DFT results

With PBEsol, we obtain for the neutral point defect Zr(Cu) in cubic ZrAgCu4 in F-43m (24-atom cell, from the pure elements) an E_form of 1.7 eV.
Calculations on the neutral point defect V(Ge) (site 1 of 5) in trigonal ordered Ge0.625Si0.375 in P3m1 (32-atom cell, Si-rich) with PBEsol yield an E_form of 2.5 eV.
Calculations on a neutral W vacancy in WTiS2Te2 in P-6m2 (24-atom cell, from the pure elements) with PBE+D3(BJ) yield an E_form of 5.7 eV.
With PBEsol, we obtain for the neutral point defect V(Ni) (site 1 of 2) in rhombohedral SbNi2AlO6 in R3 (40-atom cell, from the pure elements) (remark: doubtful: it includes the strain energy of another functional's geometry) an E_form of 1.2 eV.
With PBE+D3(BJ), we obtain for the neutral point defect V(Hf) (site 1 of 2) in trigonal ordered Hf0.75Zr0.25Se2 in P-3m1 (36-atom cell, from the pure elements) an E_form of 7.3 eV.
Calculations on the neutral point defect C(i) in R8 germanium in R-3 (32-atom cell, from the pure elements) with PBE yield an E_form of 2.6 eV.
With PET-OMat-S (machine-learned potential), we obtain for a neutral Ta interstitial in TaC in P63/mmc (32-atom cell, C-rich) an E_form of 5.2 eV.
Calculations on the neutral point defect Mg(i) in rhombohedral SrMgSe2 in R-3m (under -1.5% of biaxial strain in the (0001) plane ({111} on the underlying cubic axes), 28-atom cell, from the pure elements) with LDA (remark: doubtful: it includes the strain energy of another functional's geometry) yield an E_form of 2.8 eV.
With PET-MAD-S 1.6 (machine-learned potential), we obtain for the neutral point defect V(P) (site 3 of 3) in α-zinc phosphide (40-atom cell, P-rich) an E_form of 2.6 eV.
With r2SCAN, we obtain for the neutral point defect V(Si) (next to 3 Ge, 5 Mo and 2 Si) in orthorhombic Mo3GeSi5 in Fmm2 (27-atom cell, from the pure elements) an E_form of 2.7 eV.
With PBE, we obtain for the neutral point defect V(Pd) in trigonal PdNi2 in P-3m1 (27-atom cell, Pd-rich) an E_form of 1.2 eV.
Calculations on the neutral point defect V(O) (site 3 of 5) in triclinic MgH2MoO5 in P-1 (36-atom cell, from the pure elements) with RPBE (remark: doubtful: it includes the strain energy of another functional's geometry) yield an E_form of 4.9 eV.
With LDA, we obtain for a neutral Mg vacancy in MgO in Fm-3m (54-atom cell, Mg-rich) (remark: doubtful: it includes the strain energy of another functional's geometry) an E_form of 9.2 eV.
With r2SCAN, we obtain for the neutral point defect Ge(Si) (site 2 of 9) in monoclinic ordered Ge0.1Si0.9 in Cm (30-atom cell, Si-rich) (remark: doubtful) an E_form of 0.0 eV.
With PBE, we obtain for the neutral point defect V(S) in rhombohedral MnS (manganese monosulfide) in R-3m (28-atom cell, Mn-rich) an E_form of 1.9 eV.
With PET-OMat-S (machine-learned potential), we obtain for the neutral point defect V(Nb) in a sheet of NbWS3Se (36-atom cell, from the pure elements) an E_form of 6.5 eV.
With PET-MAD-S 1.6 (machine-learned potential), we obtain for the neutral point defect Si(Ge) in trigonal GeSi2 in P-3m1 (under +1% of biaxial strain in the (0001) plane ({111} on the underlying cubic axes), 24-atom cell, Si-rich) an E_form of 0.0 eV.
Calculations on the neutral point defect V(Al) (site 2 of 2) in monoclinic ordered In0.6Al0.4P in Cm (30-atom cell, from the pure elements) with PBE yield an E_form of 4.7 eV.
With r2SCAN, we obtain for a neutral O interstitial in FeB-type TiSi in Pnma (32-atom cell, Si-rich) an E_form of -1.2 eV.
Calculations on the neutral point defect V(Se) in hexagonal TaNbS2Se2 in P-6m2 (24-atom cell, from the pure elements) with PET-MAD-S 1.6 (machine-learned potential) (remark: doubtful: it includes the strain energy of another functional's geometry) yield an E_form of 2.9 eV.
Calculations on the neutral point defect V(Ga) (site 1 of 2) in trigonal Ga2AlAs3 in P3m1 (24-atom cell, from the pure elements) with r2SCAN (remark: doubtful: it includes the strain energy of another functional's geometry) yield an E_form of 3.8 eV.
With PET-OMat-S+D3(BJ) (machine-learned potential), we obtain for a neutral W vacancy in MoWSe4 in P-6m2 (24-atom cell, from the pure elements) an E_form of 4.4 eV.
Calculations on the neutral point defect V(O) in KO3Cl phase II in R3m (45-atom cell, from the pure elements) with vdW-DF (remark: doubtful: it includes the strain energy of another functional's geometry) yield an E_form of 0.6 eV.
Calculations on a neutral Se interstitial in Cu2OSe in P-4m2 (32-atom cell, from the pure elements) with PBE+D3(BJ) (remark: doubtful: it includes the strain energy of another functional's geometry) yield an E_form of 1.0 eV.